DFT results

formula; symmetry; functional; result; experimental value
Ba3GeO5; P-43m; DFT-r2SCAN; "Kurtz–Perry effective second-harmonic generation coefficient dKP 5.11 pm/V; maximum second-order NLO coefficient d for co-polarized fundamental and SH waves 6.98 pm/V; refractive index n 1.851; Miller's delta 0.357 pm/V"; Ba3GeO5 (tetragonal): refractive index 1.91 (at 589 nm, greatest principal value)
Ag2BeSiSe4; I-4; DFT-r2SCAN; "Kurtz–Perry effective second-harmonic generation coefficient dKP 20.7 pm/V; maximum second-order NLO coefficient d for co-polarized fundamental and SH waves 28.2 pm/V; Miller's delta 0.102 pm/V"; -
ZnBeO2; I-42d; DFT-r2SCAN; "Kurtz–Perry effective second-harmonic generation coefficient dKP 0.94 pm/V; maximum second-order NLO coefficient d for co-polarized fundamental and SH waves 1.28 pm/V; Miller's delta 0.055 pm/V"; -
Ag3TaSe2S2; Cmm2; DFT-r2SCAN; "Kurtz–Perry effective second-harmonic generation coefficient dKP 3.39 pm/V; maximum second-order NLO coefficient d for co-polarized fundamental and SH waves 5.14 pm/V; Miller's delta 0.057 pm/V"; -
tin(II) chloride phosphate; Ama2; DFT-r2SCAN; "Kurtz–Perry effective second-harmonic generation coefficient dKP 1.14 pm/V; maximum second-order NLO coefficient d for co-polarized fundamental and SH waves 1.65 pm/V; Miller's delta 0.038 pm/V"; -
Ga2TeSe2; I41md; DFT-r2SCAN; "Kurtz–Perry effective second-harmonic generation coefficient dKP 6.44 pm/V; maximum second-order NLO coefficient d for co-polarized fundamental and SH waves 15.2 pm/V; Miller's delta 0.040 pm/V"; -
Sr2BiIn3O8; R3m; DFT-r2SCAN; "Kurtz–Perry effective second-harmonic generation coefficient dKP 5.25 pm/V; maximum second-order NLO coefficient d for co-polarized fundamental and SH waves 10.5 pm/V; Miller's delta 0.170 pm/V"; -
DyNiBi; F-43m; DFT-r2SCAN; "Kurtz–Perry effective second-harmonic generation coefficient dKP 698 pm/V; maximum second-order NLO coefficient d for co-polarized fundamental and SH waves 954 pm/V; refractive index n 4.449; Miller's delta 0.105 pm/V"; -
Bi3SbS6; Cmc21; DFT-r2SCAN; "Kurtz–Perry effective second-harmonic generation coefficient dKP 41.4 pm/V; maximum second-order NLO coefficient d for co-polarized fundamental and SH waves 63.9 pm/V; Miller's delta 0.032 pm/V"; -
Mg4B6O12S; I-43m; DFT-r2SCAN; "Kurtz–Perry effective second-harmonic generation coefficient dKP 0.79 pm/V; maximum second-order NLO coefficient d for co-polarized fundamental and SH waves 1.08 pm/V; refractive index n 1.686; Miller's delta 0.127 pm/V"; -
AgScSeS; R3m; DFT-r2SCAN; "Kurtz–Perry effective second-harmonic generation coefficient dKP 20.7 pm/V; maximum second-order NLO coefficient d for co-polarized fundamental and SH waves 29.9 pm/V; Miller's delta 0.060 pm/V"; -
BaSrAuBi; F-43m; DFT-r2SCAN; "Kurtz–Perry effective second-harmonic generation coefficient dKP 39.6 pm/V; maximum second-order NLO coefficient d for co-polarized fundamental and SH waves 54.1 pm/V; refractive index n 4.355; Miller's delta 0.007 pm/V"; -